formula  symmetry  system  method  result
ordered Hf0.75Ti0.25O2  I-42m, tetragonal  neutral interstitial H (H_i), periodic cell with 24 atoms  PBEsol  largest atomic shift in the host crystal 0.375 angstrom
Bi2Sb2STe5  Cm  Mg substituting for Sb (site 1 of 2), 1 in 6  revPBE+D3(BJ)  calculated largest energy gap near the Fermi level 0.524 eV; calculated E_gap (HOMO-LUMO) 0.000 eV